C trapped at a vacancy of Ru in ruthenium(IV) oxide in P42/mnm was studied in PBEsol on rescaled r²SCAN geometries (remark: not checked against measurements; run without spin, though r2SCAN would give the crystal moments), where its log10 of the vacancy-to-host-atom ratio at which half of the carbon is trapped at 100 °C equals -55.4, its log10 of the vacancy-to-host-atom ratio at which half of the carbon is trapped at 400 °C equals -30.8 and its log10 of the vacancy-to-host-atom ratio at which half of the carbon is trapped at 800 °C equals -19.4.
Within r2SCAN meta-GGA, C trapped at a vacancy of B in zirconium diboride in P6/mmm (remark: not checked against measurements) is found to have a log10 of the vacancy-to-host-atom ratio at which half of the carbon is trapped at 100 °C of -80.5, a log10 of the vacancy-to-host-atom ratio at which half of the carbon is trapped at 400 °C of -44.7 and a log10 of the vacancy-to-host-atom ratio at which half of the carbon is trapped at 800 °C of -28.2.